crystal  functional  formation enthalpy from the binaries [meV per atom]
Ga3InP4 (thickness 1.5 um, dopant conc. 1E+15 cm-3)  PBEsol  21.0
Ga4AsP3 (thickness 1.7 um, dopant conc. 1E+15 cm-3)  PBEsol  6.5
10-µm-thick 3C-BP drift layer with a doping concentration of 4 × 10¹⁶ cm⁻³  PBEsol  0.0
2H-GaN layer (8 µm, 3e16 cm⁻³ doping)  PBEsol  0.0
1.06 µm of GaInP2, doped to 3e16 cm⁻³  PBEsol  24.3
In2AsP system at a strain level of −1 percent  PBEsol  5.9
GeSi (thickness 0.6 um, dopant conc. 1E+15 cm-3)  PBEsol  14.4
Ga4P3Sb (thickness 0.8 um, dopant conc. 1E+15 cm-3)  PBEsol  60.5
AlGa3As2P2 (thickness 1 um, dopant conc. 1E+15 cm-3)  PBEsol  17.3
Ga4AsSb3 system at a strain level of +0.3 percent  PBEsol  22.1
GaIn3AsP3 (thickness 0.5 um, dopant conc. 1E+15 cm-3)  PBEsol  25.3
4H-BAs (thickness 20 µm, doping 3.7e15 cm⁻³)  PBEsol  2.0
0.6 µm of GaAs, doped to 1e15 cm⁻³  PBEsol  0.0
AlAs (thickness 0.7 um, dopant conc. 5E+15 cm-3)  PBEsol  0.0
10-micron-thick 4H-GeSi3C4 at a doping level of 1e16/cm³  PBEsol  97.3
10-micron-thick 4H-SiC at a doping level of 1e16/cm³  PBEsol  0.0
GaSb at +1.3% strain  PBEsol  0.0
Al3InAs4 (thickness 0.66 um, dopant conc. 1E+15 cm-3)  PBEsol  8.6
GaIn3As4 system at a strain level of −0.7 percent  PBEsol  13.2